{"formula": "amorphous In-Ga-Zn oxide (In:Ga:Zn = 2:1:1)", "case": "metal with a share of the trapped electrons at interstitial H (charge -1; with two electrons trapped on metals)", "xc": "r2SCAN ΔSCF", "remark": "not checked against measurements; a learned potential made the glass; most sites may ionize in a larger cell; some sites aren't minima in HSE06; most sites include a lasting rearrangement of the glass; most sites are probably less stable than at charge +1", "In 3d binding energy shift scatter (1σ, 45 sites where the selected atom is In) [eV]": 0.29}